Task: estimate the DFT (r2SCAN) result for LaAu2CdGa2 [P-3m1] (+3% uniaxial strain along [0001]) (remark: doubtful).
Answer: energy difference ΔE with respect to the unstrained lattice 3.594 meV/atom

Q: What does Stillinger-Weber (force field) give for ZnHg3S2Se2 [Cmm2, no. 35] (-1% uniaxial strain along [100])?
A: The energy difference ΔE with respect to the unstrained lattice is 0.503 meV/atom and the longitudinal stress in uniaxial tension (+) or compression (−) is -0.621 GPa.